DFT results

bixbyite In2O3 (Ia-3), Al on In's site, in its lowest form at each charge by HSE06 (remark: the supercell may bias an open shell's anisotropy; its two charges lie on unlike sites or axes; not checked against measurements) -> transition level above the valence band top at a hydrostatic volume change of -1.5% (+1/0) 0.376 eV, transition level above the valence band top at a hydrostatic volume change of +1.5% (+1/0) 0.434 eV, transition level above the valence band top at -2% biaxial strain in the (001) plane in the most favourable orientation (+1/0) 0.397 eV, transition level above the valence band top at +2% biaxial strain in the (001) plane in the most favourable orientation (+1/0) 0.443 eV, transition level above the valence band top at -1% strain under uniaxial stress along [110] in the most favourable orientation (+1/0) 0.422 eV, transition level above the valence band top at +1% strain under uniaxial stress along [110] in the most favourable orientation (+1/0) 0.416 eV
gas-phase reaction Ga(tBu)3 → GaH(tBu)2 + Me2C=CH2 by transition-state theory on PBE0-D3(BJ) (remark: not checked against measurements) -> log10 of the high-pressure rate constant in s⁻¹ (200 °C) -2.1, log10 of the high-pressure rate constant in s⁻¹ (300 °C) 0.6, log10 of the high-pressure rate constant in s⁻¹ (400 °C) 2.6
Cl on an inner site of N in free-standing monolayer MoSi2N4 by rev-vdW-DF2 -> most stable charge with Fermi level in mid gap 0.00 e
bare RuAl(110), surface Ru atom (bonded to 6 Al and 4 Ru, and to N and Al of the adsorbate; 0.2 Å above the adsorbate-free surface's top heavy atom; one of 2 alike) beside intact adsorbed Al(NMe2)3, coverage 1.00 per nm² by PBEsol ΔSCF on r2SCAN+rVV10 geometries (remark: its lab check passed, but had no case like this) -> core-level Ru 3d5/2 binding-energy shift (relative to the substrate's own line) 0.27 eV
α-alumina, substitutional Fe on the Al site, neutral, 5 unpaired electrons, 1e20 defects/cm³, averaged over directions by PBEsol (partly with r2SCAN force constants) + T-matrix and Boltzmann transport (remark: the same calculation in r2SCAN missed its lab check; leaves out scattering by the defect's spin or reorientation) -> lattice thermal conductivity at 300 K (with only the defect's mass change) 33.7 W/(m K), lattice thermal conductivity at 300 K (with only the defect's force-constant change) 35.0 W/(m K)
Ru(0001) (clean surface), reaction [C6H17N2Si]* + HfI4 → I* + [C6H17N2Si]HfI3* at a full inhibitor layer of bis(dimethylamino)dimethylsilane (bound by SiMe2(NMe2)2 → SiC6H17N2* + ½ H2; 1.9 per nm²), 1.57 nm² cell by optB88-vdW//r2SCAN+rVV10 (remark: not checked against measurements; a higher saddle may lie on the way; an unconfirmed saddle) -> transition-state energy (relative to the separated reactants) -0.06 eV, activation barrier (from the adsorbed state) 0.57 eV
gaseous Si(nBu)Cl2, name: butyldichlorosilicon by ωB97X-D3(BJ) -> Si-C distance (center to ligand) 1.874 Å, Si-Cl distance (center to ligand) 2.058 Å, smallest C-Si-Cl angle 108 degrees, largest C-Si-Cl angle 109 degrees, Cl-Si-Cl angle 108 degrees
gas-phase dissociation CH2tBu → tBu + CH2, parent molecule: neopentyl radical by B2GP-PLYP-D3(BJ)//ωB97X-D3(BJ) (remark: not checked against measurements) -> bond dissociation energy at 0 K 3.97 eV